DFT results

crystal, symmetry, theory, volume [Å³ per atom]
CoAg, Pm-3m, r2SCAN, 14
MoSeO4, P2/m, PET-OMat-S (machine-learned potential), 12
Al4NPSb2, R3m, PET-OMat-S (machine-learned potential), 22
ordered Cd0.5Hg0.5Se0.5Te0.5, P3m1, PBEsol, 32